Computed values

Calculations on Ag3Mg2P5O16 [P2/c] with HSE06 yield a calculated band-gap energy of 4.45 eV.
Calculations on ordered ScSe$_{0.2}$S$_{0.8}$ [R$\bar{3}$m] with r2SCAN yield a daylight transmission at 10 nm thickness of 74 %, a spectral extent of optical hyperbolicity of 0.00 eV and a mean interband ε″ (800–2500 nm) of 17.